Simulation summary

a constant relaxation time in r²SCAN with spin-orbit coupling run on chalcopyrite AgGaSe2 [I-42d], temperature: 300, doping: 20 finished: S (p-type, 10²⁰ cm⁻³, 300 K, constant τ) = 130 μV K⁻¹
r2SCAN run on rhombohedral GeTe finished: magnetic moment = 0.00 μ_B/atom